Simulation summary

According to rigid-ion Morse (force field), cubic BaTiO3 [Pm-3m] has an energy difference ΔE with respect to the Amm2 phase of 0.00 meV atom⁻¹.